Computed values

When a neutral In monovacancy in InNb2C MAX phase (vs. pure elements, 32 atoms/cell) is calculated with DFT-PBE, the E_f is 2.05 eV.